{"formula": "Co4 Ga1 Mn2 Pb1", "sg": "R-3m", "xc": "MACE-MPA-0 (machine-learned potential)", "frequency of the lowest Γ-point optical mode (negative values denote imaginary frequencies) [1/cm]": 99.69}
{"formula": "Hf1 Nb1 O8 Ti2", "sg": "Pm", "xc": "MACE-MPA-0 (machine-learned potential)", "frequency of the lowest Γ-point optical mode (negative values denote imaginary frequencies) [1/cm]": -50.91}
{"formula": "C2 Si1 Zr1", "sg": "P3m1", "xc": "PET-OMAD-S (machine-learned potential)", "frequency of the lowest Γ-point optical mode (negative values denote imaginary frequencies) [1/cm]": 49.38}
{"formula": "Mn1 O1 S1 Zn1", "sg": "P3m1", "case": "uniaxial ε_[0001] = -2.25%, ε_⊥ = 0", "xc": "SevenNet-l3i5 (machine-learned potential)", "frequency of the lowest Γ-point optical mode (negative values denote imaginary frequencies) [1/cm]": 77.18}
{"formula": "Au1 Ge2 Pt1 Zn2", "sg": "R3m", "xc": "PET-OMat-S (machine-learned potential)", "frequency of the lowest Γ-point optical mode (negative values denote imaginary frequencies) [1/cm]": 32.93}
{"formula": "K2 La2 O10 Sn3", "sg": "I4/mmm", "xc": "CHGNet 0.3.0 (machine-learned potential)", "frequency of the lowest Γ-point optical mode (negative values denote imaginary frequencies) [1/cm]": -115.7}
{"formula": "Co1 Sn2", "sg": "I4/mcm", "case": "+3% isotropic strain within the (001) plane", "xc": "DFT-PBEsol", "frequency of the lowest Γ-point optical mode (negative values denote imaginary frequencies) [1/cm]": 88.39}
{"formula": "Ge1 Se4 Ti1", "sg": "Cmmm", "xc": "SevenNet-0 (machine-learned potential)", "frequency of the lowest Γ-point optical mode (negative values denote imaginary frequencies) [1/cm]": -71.55}